Simulation summary

r2SCAN+rVV10 run on P4/nmm TaMoN(001) on Fm-3m Au(100), fit 2 finished: work of separation per unit area = 1.89 J/m2, shortest interatomic distance across the interface = 2.57 angstrom, ΔΦ (TaMoN relative to Au) = -2.42 eV
r2SCAN+rVV10 run on zinc sulfide (110) (F-43m) grown on tin dioxide (100) (P4_2/mnm) finished: work of separation per unit area = 0.388 J/m2, shortest interatomic distance across the interface = 2.03 angstrom, interface dipole (ID) = -0.374 eV
r2SCAN+rVV10 run on P63/mcm Hf5Al3N(10-10) on Cmce P(010) (remark: this method failed a lab check: work of separation) finished: work of separation per unit area = 1.83 J/m2
r2SCAN+rVV10 run on lead chloride (100) (Pnma) grown on silicon(110) (Fd-3m), lattice match 4 finished: work of separation per unit area = 1.03 J/m2, shortest interatomic distance across the interface = 2.13 angstrom, interface dipole (ID) = 0.257 eV
r2SCAN+rVV10 run on thallium(I) oxide (0001) (R-3m) grown on lithium orthotantalate (001) (C2/c) finished: work of separation per unit area = 0.370 J/m2, shortest interatomic distance across the interface = 3.09 angstrom, interface dipole (ID) = -0.220 eV
r2SCAN+rVV10 run on LiTa3O8(110) (C2/c) grown on indium tantalate (110) (P2/c) finished: work of separation per unit area = 1.74 J/m2, shortest interatomic distance across the interface = 1.88 angstrom, interface dipole (ID) = 1.62 eV
r2SCAN+rVV10 run on Fm-3m NaI(110) on I-42d AgInTe2(110) finished: work of separation per unit area = 0.461 J/m2, shortest interatomic distance across the interface = 2.97 angstrom, interface dipole (ID) = -0.682 eV
r2SCAN+rVV10 run on rubidium fluoride (100) (Fm-3m) grown on barium stannate (100) (Pm-3m), lattice match 3 finished: work of separation per unit area = 1.55 J/m2, shortest interatomic distance across the interface = 2.10 angstrom, interface dipole (ID) = -2.23 eV